Simulation summary

| formula | space group | theory | remark | mixing energy relative to Pd and Pt in the Fm3̄m structure [meV atom⁻¹] |
|---|---|---|---|---|
| L12 Pd₃Pt | Pm3̄m | DFT-r2SCAN | doubtful | -23.84 |